First-principles data

1. In2AlAs3 [Cmc21]: HSE06 with spin-orbit coupling theoretical band gap 1.14 eV
2. MnCuP [P-62m]: HSE06 hybrid DFT theoretical band gap 0.00 eV
3. NiSb2Te5 [P3]: r2SCAN+rVV10 theoretical band gap 0.00 eV
4. Bi2SiS5 [P-1]: r2SCAN+rVV10 theoretical band gap 1.97 eV